| compound | space group | system | functional | remark | work function [eV] |
|---|---|---|---|---|---|
| Th2NSbO | - | (100) surface slab, ~10 Å thick | HSE | - | 2.9 |
| Mg2PtAg3O6 | - | (010) film, about 14 Å thick ({11-20} on the underlying hexagonal axes), with Sr for the outermost Mg | HISS | - | 3.9 |
| La6GaSb2 | - | (10-10) surface slab, ≈15-Å-thick layer with the outermost La substituted by Lu, indices in the ordered crystal's lattice basis | HISS | - | 3.0 |
| Sr2NiO3Cl | - | (100) surface slab, ~8 Å thick, outermost Ni replaced by Co | r²SCAN | - | 4.4 |
| orthorhombic VNi3 | Pmmn | (100)-oriented surface, t_film = 6.1 Å | HSE | - | 4.9 |
| Sc3Rh2 | - | (0001) surface slab, ~11 Å thick | GGA-PBEsol | - | 2.8 |
| TaW6 | - | (10-10) surface slab, film thickness ~10 Å, {541}-oriented with respect to the parent cubic axes, Re in place of the outermost W | GGA-PBEsol | - | 4.7 |
| La2SeSTe4 | - | neutral vacancy on the lanthanum sublattice (next to 4 S, 1 Se and 4 Te) in a sheet, periodic cell with 32 atoms | GGA-PBEsol | doubtful | 5.2 |
| FeIrB | - | (100) surface slab, ≈8-Å-thick layer with the outermost Fe substituted by Co, indices in the ordered crystal's lattice basis | r²SCAN | - | 5.0 |
| tetragonal MgLa2Y | P4mm | (110)-oriented surface, t_film = 10.4 Å | BLYP | - | 1.9 |
| TiSi2-type RuAl2 | - | (010)-oriented surface, t_film = 6.0 Å | r²SCAN | - | 4.8 |
| Zr2TaSe6 | - | neutral vacancy on the tantalum sublattice in a sheet, periodic cell with 36 atoms | r²SCAN+SOC | - | 5.9 |
| rhombohedral Ir3Cu2 | R-3m | (10-11)-oriented surface, t_film = 9.2 Å | r²SCAN+SOC | - | 5.1 |
| monoclinic Pt3Sn4 | C2/m | (001)-oriented surface, t_film = 5.4 Å | HSE12s | - | 4.6 |
| orthorhombic Ti5WRu6 | Immm | (001)-oriented surface, t_film = 19.4 Å | LDA | - | 4.3 |
| cerium dicarbide (CeC2) | - | (110) surface slab, ~10 Å thick | vdW-DF2 | - | 2.8 |
| cubic NiSeS | P213 | (001)-oriented surface, t_film = 5.7 Å | r²SCAN | - | 5.2 |
| hexagonal Zr3Rh2PdAl3 | P-62m | (10-10)-oriented surface, t_film = 12.3 Å | r²SCAN+SOC | - | 3.9 |
| AuIn8Bi2 | - | (100) surface slab, thickness t ≈ 8 Å (ordered-cell indices) | v2-sregTM | - | 3.8 |
| B2 ScZn | - | (110)-oriented surface, t_film = 7.0 Å | r²SCAN | - | 4.0 |
| Ta10Nb | - | (001) surface slab, parent-cubic {510} orientation, with a thickness of about 7 Å | HSE | - | 3.8 |
| trigonal NiAgCu4 | P-3m1 | (10-10)-oriented surface, t_film = 4.5 Å | r²SCAN | - | 4.5 |
| MnCoPtGa | - | (110) film, about 8 Å thick, with Ir for the outermost Co | r²SCAN | - | 4.8 |
| monoclinic BaAgF6 | C2/m | (010)-oriented surface, t_film = 11.5 Å | LDA | - | 7.9 |
| Ta5Se2 | - | 2D form | r²SCAN | - | 3.9 |
| tetragonal HfRuPdGa | I-4m2 | (100)-oriented surface, t_film = 8.4 Å | optB88-vdW | - | 4.4 |
| CaMgY2 | - | (110) film, about 8 Å thick (on the ordered crystal's own axes), with Na for the outermost Ca | GGA-PBEsol | - | 3.2 |
| tetragonal BaAg3Sn | I4mm | (100)-oriented surface, t_film = 9.9 Å | GGA-PBEsol | - | 3.6 |
| tetragonal Sc3RhGa2 | P4/mmm | (110)-oriented surface, t_film = 9.3 Å | optB88-vdW | - | 3.6 |
| Ti2Al5 | C2/m | (100) surface, 17.0 Å film | r²SCAN-L | - | 3.7 |
| FePt8 | I4/mmm | (110) surface, 11.7 Å film | GGA-PBEsol | - | 5.6 |
| tetragonal VHfTaC3 | I4mm | (110)-oriented surface, t_film = 6.6 Å | r²SCAN+D3(BJ) | - | 3.4 |